Calculated properties

ordered Mg0.25Cd0.5Zn0.25Te (space group P-4m2, #115) by HSE06 -> calculated least direct gap 2.01 eV
AlBaNbO6Ra (space group F-43m, #216) by HSE06 -> calculated least direct gap 4.51 eV, calculated band gap with spin-orbit coupling 4.35 eV
ordered CaTe0.2Se0.6S0.2 (space group R3m, #160) by HSE06+D3 -> calculated least direct gap 2.97 eV, calculated band gap with spin-orbit coupling 1.73 eV, density 3.92 g/cm³, energy above competing phases 20 meV/atom
ordered In0.2Ga0.7Al0.1As (space group P1, #1) by HSE06 -> calculated least direct gap 1.32 eV